First-principles data

low-density a-InGaZnO₄ model with ρ = 5.24 g·cm⁻³, O atom (bonded to 3 In and 1 Zn; to 2 In and 1 Zn without the defect; 3.87 Å from the defect) at interstitial H (charge -1; as a hydroxyl; nearest metals In at 2.5 Å, In at 2.7 Å, Zn at 2.8 Å, In at 2.8 Å and In at 3.1 Å); LAK on r²SCAN geometries (remark: such values missed their lab check; a learned potential made the glass; metals trap two of the electrons, and in HSE06 such forms are almost never as stable as charge +1; includes a lasting rearrangement of the glass); ¹⁷O quadrupolar coupling constant C_Q -1.68 MHz
In-Ga-Zn oxide (amorphous, 1:3:2 metal atomic ratio), O atom (bonded to 2 Ga and 1 Zn at 1.84 to 1.97 Å), non-defective cell, melt-quench realization 2; HSE06 on r²SCAN geometries (remark: such values missed their lab check; a learned potential made the glass); ¹⁷O quadrupolar coupling constant C_Q 5.95 MHz
In-Ga-Zn oxide (amorphous, 2:1:1 metal atomic ratio), O atom (bonded to 3 In and 1 Zn at 1.93 to 2.34 Å), non-defective cell, melt-quench realization 2; r2SCAN (remark: such values missed their lab check; a learned potential made the glass); ¹⁷O quadrupolar coupling constant C_Q -2.06 MHz; quadrupolar asymmetry 0.58
amorphous Ga-Zn oxide (Ga:Zn = 2:1), O atom (bonded to 1 Ga and 2 Zn; to 2 Ga and 2 Zn without the defect; 2.51 Å from the defect) at an O vacancy holding one H (charge -1; as H on metal; the missing O was bonded to 2 Ga and 2 Zn; nearest metals Ga at 1.1 Å, Ga at 1.7 Å, Zn at 2.5 Å, Ga at 3.2 Å and Zn at 3.4 Å); HSE06 on r²SCAN geometries (remark: such values missed their lab check; a learned potential made the glass; metals trap two of the electrons, and in HSE06 such forms are almost never as stable as charge +1; includes a lasting rearrangement of the glass); ¹⁷O quadrupolar coupling constant C_Q 4.56 MHz
In₂O₃ in the amorphous state, O atom (bonded to 4 In at 2.15 to 2.35 Å) (the higher in coupling of 2 such), non-defective cell, melt-quench realization 1; r2SCAN (remark: such values missed their lab check; a learned potential made the glass); ¹⁷O quadrupolar coupling constant C_Q 3.64 MHz; quadrupolar asymmetry 0.21
Ga₂O₃ in the amorphous state, O atom (bonded to 3 Ga; 2.65 Å from the defect) at an O vacancy holding one H (charge -1; as H on metal; the missing O was bonded to 3 Ga; nearest metals Ga at 1.7 Å, Ga at 1.9 Å, Ga at 2.2 Å, Ga at 2.7 Å and Ga at 3.2 Å); r2SCAN (remark: such values missed their lab check; a learned potential made the glass; metals trap two of the electrons, and in HSE06 such forms are almost never as stable as charge +1); ¹⁷O quadrupolar coupling constant C_Q 5.31 MHz; quadrupolar asymmetry 0.44
amorphous Ga-Zn mixed oxide with a molar Ga-to-Zn ratio of 1:5, O atom (bonded to 4 Zn; 2.83 Å from the defect) at an O vacancy holding one H (charge -1; as H on metal; the missing O was bonded to 4 Zn; nearest metals Zn at 1.8 Å, Zn at 1.8 Å, Zn at 2.2 Å, Zn at 2.7 Å and Zn at 3.3 Å); r2SCAN (remark: such values missed their lab check; a learned potential made the glass; metals trap two of the electrons, and in HSE06 such forms are almost never as stable as charge +1; the sign means little, as η is near 1); ¹⁷O quadrupolar coupling constant C_Q -2.19 MHz; quadrupolar asymmetry 0.91
In-Ga-Zn oxide (amorphous, 5:1:6 metal atomic ratio), O atom (bonded to 1 In and 3 Zn; 3.64 Å from the defect) at an O vacancy (charge +2; the missing O was bonded to 2 In and 1 Ga; nearest metals In at 2.2 Å, Ga at 2.5 Å, Zn at 3.2 Å, Zn at 3.3 Å and In at 3.3 Å); r2SCAN (remark: such values missed their lab check; a learned potential made the glass; includes a lasting rearrangement of the glass; the sign means little, as η is near 1); ¹⁷O quadrupolar coupling constant C_Q -1.98 MHz; quadrupolar asymmetry 0.98
In-Ga-Zn oxide (amorphous, 1:2:1 metal atomic ratio), O atom (bonded to 2 In and 1 Ga at 1.82 to 2.16 Å), non-defective cell, melt-quench realization 1; HSE06 on r²SCAN geometries (remark: such values missed their lab check; a learned potential made the glass); ¹⁷O quadrupolar coupling constant C_Q 4.81 MHz
In-Ga-Zn oxide (amorphous, 4:1:1 metal atomic ratio), O atom (bonded to 4 In at 2.16 to 2.19 Å), non-defective cell, melt-quench realization 1; r²SCAN with semicore states (remark: such values missed their lab check; a learned potential made the glass); ¹⁷O quadrupolar coupling constant C_Q -0.76 MHz
In-Ga-Zn oxide (amorphous, 1:1:2 metal atomic ratio), O atom (bonded to 1 In, 1 Ga and 2 Zn at 1.82 to 2.27 Å), non-defective cell, melt-quench realization 4; r²SCAN with semicore states (remark: such values missed their lab check; a learned potential made the glass); ¹⁷O quadrupolar coupling constant C_Q 3.19 MHz
In-Ga-Zn oxide (amorphous, 1:3:6 metal atomic ratio), O atom (bonded to 1 In, 1 Ga and 2 Zn; 3.71 Å from the defect) at interstitial H (charge +1; as a hydroxyl; nearest metals Zn at 2.4 Å, Zn at 2.5 Å, Zn at 2.7 Å, Ga at 2.9 Å and In at 2.9 Å); LAK on r²SCAN geometries (remark: such values missed their lab check; a learned potential made the glass); ¹⁷O quadrupolar coupling constant C_Q 2.36 MHz
amorphous In-Zn mixed oxide with a molar In-to-Zn ratio of 1:3, O atom (bonded to 3 In; to 4 In without the defect; 2.87 Å from the defect) at an O vacancy (charge 0; the missing O was bonded to 2 In and 2 Zn; nearest metals Zn at 1.6 Å, In at 2.0 Å, Zn at 2.2 Å, In at 2.6 Å and Zn at 2.7 Å); r2SCAN (remark: such values missed their lab check; a learned potential made the glass; it may ionize in a larger cell); ¹⁷O quadrupolar coupling constant C_Q 4.40 MHz; quadrupolar asymmetry 0.85
amorphous In-Ga mixed oxide with a molar In-to-Ga ratio of 1:5, O atom (bonded to 3 Ga at 1.85 to 1.92 Å), non-defective cell, melt-quench realization 2; HSE06 on r²SCAN geometries (remark: such values missed their lab check; a learned potential made the glass); ¹⁷O quadrupolar coupling constant C_Q 4.12 MHz
amorphous In-Zn oxide (In:Zn = 5:1), O atom (bonded to 4 In at 2.13 to 2.33 Å), defect-free, quenched sample 1; r²SCAN with semicore states (remark: such values missed their lab check; a learned potential made the glass); ¹⁷O quadrupolar coupling constant C_Q 2.94 MHz
amorphous Ga-Zn oxide (Ga:Zn = 1:1), O atom (bonded to 1 Ga and 2 Zn at 1.79 to 1.95 Å), defect-free, quenched sample 2; HSE06 on r²SCAN geometries (remark: such values missed their lab check; a learned potential made the glass; the sign means little, as η is near 1); ¹⁷O quadrupolar coupling constant C_Q -4.87 MHz